First-principles data

interstitial H in amorphous InGaZnO4 (cooled at 270 K/ps), charge +1, as a hydroxyl whose O is bonded to Zn at 2.05 Å, Ga at 2.06 Å, In at 2.59 Å, with the next O 2.23 Å from H by DFT (r2SCAN) (remark: a learned potential made the glass; this method's wavenumbers just missed their lab check) -> harmonic O-H stretching frequency 3566 cm-1, d(O–H) 0.976 Å, Bader charge of H 0.60 e